{"formula": "SiC", "sg": "P63mc", "case": "single Shockley stacking fault (3,1) on (0001), 4H polytype, Zhdanov numbers counted towards the Si face, repeated every 50 Å", "xc": "TASK on r²SCAN geometries", "remark": "not checked against measurements; a shift away from the gap comes only from the repetition", "calculated decrease in band gap [eV]": 0.225, "valence band maximum relative to that of the perfect crystal [eV]": -0.004, "conduction band offset relative to the perfect crystal (positive upward) [eV]": -0.229}
{"formula": "amorphous In-Ga oxide (In:Ga = 1:5)", "case": "O atom (bonded to 1 In and 2 Ga at 1.84 to 2.07 Å) (the higher in coupling of 2 such), defect-free, quenched sample 1", "xc": "r²SCAN with semicore states", "remark": "such values missed their lab check; a learned potential made the glass", "oxygen-17 quadrupolar coupling C_Q [MHz]": 5.43}
{"formula": "the aqueous equilibrium [Mg(HO2)(H2O)5]⁺ ⇌ [Mg(HO2)(OH)(H2O)3] + H2O + H⁺", "case": "ligand, in any protonation state: peroxide", "xc": "PBE0-D3(BJ)/SMD//B3LYP-D4 with no outer waters and a literature proton hydration energy", "remark": "the same calculation in ωB97M-V/SMD missed its lab check; the method's mean absolute error on like measurements is 4.1 log units", "acid dissociation constant (pKa) at 25 °C": 14.5}
{"formula": "Ge-doped GaAs (F-43m, 8.1×10²⁰ cm⁻³, 3.7% of As sites substituted)", "case": "periodic dopants in the neutral charge state, lattice vectors of the r2SCAN-relaxed undoped host, spin-orbit effects omitted", "xc": "HSE06 on r²SCAN geometries", "remark": "not checked against measurements", "distance of the Fermi level below the top of the valence band when as many holes are added to the undoped host's rigid bands [eV]": 0.255, "DOS(EF) of the pristine host under equivalent rigid-band hole doping [per eV per cm³]": 5e+21}
{"formula": "first transition state in GaAs hydrolysis in liquid water, modeled as Ga-As bond breaking in the Ga(OH)2(H2O)-AsH2 cluster", "case": "no further explicit waters, etchant at 1 mol/L, hydrolysis; at this point: 2 H transfers", "xc": "ωB97M-V/SMD//B3LYP-D4", "WBI(Ga–As_leaving)": 0.77, "net atomic charge of the gallium centre from intrinsic atomic orbitals [e]": 1.14, "q_IAO(leaving As) [e]": 0.05}
{"formula": "TaN(100) (cubic, clean, distorted)", "case": "surface Ta atom (bonded to 5 N, and to In of the adsorbate; 0.6 Å below the adsorbate-free surface's top heavy atom) beside reacted InMe3 (split into CH3In (on Ta) and 2 × CH3 (on Ta)), adsorption density 0.65 nm⁻²", "xc": "r²SCAN+rVV10", "remark": "the thin slab distorts; the surface is metastable, as it has a lower form; other products may be lower", "Ta-N bond length (min) [angstrom]": 2.18, "longest Ta–N bond length [angstrom]": 2.32, "Ta–In(ads) bond length [angstrom]": 2.83}
{"formula": "H2S on rutile-phase SnO2(110) bearing 4.7 singly coordinated OH and 4.7 bridging OH per nm²", "case": "molecular adsorption, coverage 0.78 nm⁻²", "xc": "HSE06-D3//r²SCAN+rVV10", "remark": "not checked against measurements; depends on the slab's thickness", "adsorption energy (negative if bound) [eV]": -0.42}
{"formula": "free, non-ionized vanadium atom", "case": "most stable of the spin-unrestricted solutions obtained", "xc": "scalar-relativistic Hartree-Fock", "net number of unpaired spins": 3}
{"formula": "B2 IrAl", "sg": "No. 221", "xc": "RPBE + Boltzmann transport with electron-phonon scattering", "remark": "the same calculation in r2SCAN missed its lab check on Hall coefficients for a constant mean free path", "ordinary Hall effect (OHE) coefficient at 295 K (weak field, negative for electrons) [×10⁻¹⁰ m³/C]": 2.25, "lattice-scattering-limited Hall mobility at 295 K [cm2/V·s]": 62}
{"formula": "half-monolayer (2×1) phase of O in triply coordinated sites on Mo(110)", "case": "surface Mo atom (bonded to 10 Mo, and to F of the adsorbate; 1.1 Å below the adsorbate-free surface's top heavy atom) beside reacted MoF6 (split into F4Mo (on Mo and O) and 2 × F (on Mo)), adsorption density 0.89 nm⁻²", "xc": "r²SCAN on r²SCAN+rVV10 geometries", "remark": "other products may be lower", "ground-state Bader charge of Mo [e]": 0.39, "q_Bader(Mo) with the core hole (hole charge included) [e]": -0.04}
{"formula": "rhombohedral ScBr3 (scandium tribromide)", "sg": "No. 148", "xc": "rev-vdW-DF2", "remark": "has imaginary modes", "minimum Br-Sc distance [angstrom]": 2.653}
{"formula": "amorphous In-Ga-Zn oxide (In:Ga:Zn = 2:1:1)", "case": "Zn atom (bonded to 6 O at 1.95 to 2.44 Å), defect-free, quenched sample 2", "xc": "r2SCAN", "remark": "such values missed their lab check; a learned potential made the glass", "⁶⁷Zn NMR quadrupolar coupling parameter C_Q [MHz]": -27.3, "electric-field-gradient (EFG) asymmetry η": 0.84}